compound  system  theory  remark  orders of magnitude by which uptake on W(110) is faster than on SiOCH at 150 °C  orders of magnitude by which uptake on W(110) is faster than on SiOCH at 250 °C  orders of magnitude by which uptake on W(110) is faster than on SiOCH at 350 °C
clean W(110) vs. methylated amorphous SiO$_2$ as a proxy for SiOCH, with Si-CH$_3$ and OH densities of 2.8 and 1.4 nm⁻²  initial uptake of tetrakis(dimethylamido)hafnium after the inhibitor aniline (100 Pa; a full layer wherever it stays), precursor pressure at the surface 10 Pa  transition-state theory on r2SCAN+rVV10 (no better than guessing on published processes)  this method missed its lab check on sticking probabilities; first steps on ideal surfaces, not a film's selectivity; one patch of a glass that a learned potential made; the slab may have a lower form; this approach missed its lab check on selectivity; uptake on SiOCH is rough; uptake on W(110) is rough  -3.9  -5.2  -6.0